First-principles data

When Cu₆Sn (R-3m, No. 166) is calculated with r2SCAN-L, the density of states within about 0.2 eV of the Fermi level is 0.299 states/eV per atom.
When Mo₃Ir₂NiSi₃ (P3m1, No. 156) is calculated with LDA, the volume is 15.5 Å³/atom.
We ran GFN1-xTB (tight binding) on W₃S₅Se (P3m1, No. 156) (remark: doubtful: it relaxed to a cell whose proportions differ from the given one's by over 8%) and found that its lowest optical phonon at the zone centre (negative if imaginary) is 21.35 cm⁻¹.
When SrZnSi (Pnma) is calculated with r2SCAN, the formation energy is -0.42 eV/atom.
When ordered AlP₀.₆₂₅As₀.₃₇₅ (Pm, No. 6) is calculated with MACE-MPA-0 (machine-learned potential), the bulk modulus is 92 GPa.
When Ba₂CuO₂F₂ (I4/mmm, No. 139) (at 2 GPa) is calculated with PBEsol, the volume is 15.3 Å³/atom.
When Ti₃Ni₄Ge₄ (Immm, No. 71) (-0.5% biaxial strain in the (001) plane) is calculated with r2SCAN, the volume is 13.6 Å³/atom.
We ran PET-OMAD-S (machine-learned potential) on Rh₂Pt₅ (C2/m, No. 12) and found that its bulk modulus is 270 GPa.
When beryllium diphosphide (P2₁/c, No. 14) is calculated with HSE06, the volume is 16.1 Å³/atom.
When LaZn₃Al (I4mm, No. 107) (+1.6% uniaxial strain along [110]) is calculated with HSE06, the calculated band gap is 0.00 eV.
When MgZrN₂ (I4₁/amd, No. 141) is calculated with PET-MAD-S 1.6 (machine-learned potential), the elastic constant C44 is 155.4 GPa, the Poisson's ratio (Hill average) is 0.196, the longitudinal speed of sound in a polycrystal is 8.496 km/s, the transverse speed of sound in a polycrystal is 5.223 km/s and the elastic Debye temperature is 761.7 K.
We ran PET-MAD-S 1.6 (machine-learned potential) on PbSnSeTe (Pmm2, No. 25) (+1.2% biaxial strain in the (001) plane) and found that its energy relative to the unstrained cell is 2.049 meV/atom and its mean in-plane stress, positive in tension is 0.857 GPa.